First-principles data

* W at the Σ9 (114)[1-10] symmetric tilt grain boundary in fcc Rh, one solute atom per 1.23 nm²: DFT-r2SCAN (remark: not checked against measurements; the host has moments that may be an artifact; the fracture surfaces are metastable) free surface segregation energy E_seg (bulk Rh substitutional reference, most stable site on either fracture surface, exothermic negative) -0.52 eV